Calculated properties

Within PBE+D3(BJ), VWSe₄ (P-6m2) (uniaxial strain ∥ [1-100]: -1.5%) is found to have a unit-cell edge length a of 3.251 angstrom, a lattice parameter c of 12.58 angstrom, a mass per unit volume of 7.868 g/cm3, an average nearest-neighbor distance of 2.496 angstrom, a min. Se–1NN distance of 2.467 angstrom and a largest Se–ligand distance in the first coordination shell of 2.537 angstrom.
ordered In₀.₇₅Ga₀.₂₅Te₀.₃₇₅Se₀.₆₂₅ (Pm) (-2% (001) biaxial strain) was studied in MACE-MPA-0+D3(BJ) (machine-learned potential), where its strain energy equals 5.690 meV atom⁻¹ and its average in-plane stress (σ_xx + σ_yy)/2 (tensile > 0) equals -1.550 GPa.
Within HSEsol, V₂ZnCdS₇ (C2) is found to have a theoretical energy band gap of 1.23 eV.
Within PET-OMat-S (machine-learned potential), PtMn₃ (Pm-3m) (remark: not the ground state) is found to have a longitudinal sound velocity v_l (polycrystalline) of 5.313 km/s, a polycrystalline shear wave velocity of 2.747 km/s and a Debye temperature (elastic) of 388.5 K.
strontium disulfide (SrS₂) (I4/mmm) was studied in WC, where its average volume per atom equals 25.3 A^3/atom.
Y₃CCl₅ (P-62m) was studied in r²SCAN (remark: doubtful), where its hole eff. mass (directional harmonic avg.) equals 0.660 m0.
Within rVV10, bismuth tellurochloride (BiTeCl) (P6₃mc) (remark: without LO-TO splitting) is found to have a highest-frequency Γ mode without LO–TO splitting of 186 cm⁻¹.
Within PET-OMAD-S (machine-learned potential), YScGa4N6 (Cm) (-1.6% biaxial strain in the (100) plane) is found to have an average volume per atom of 12.5 A^3/atom.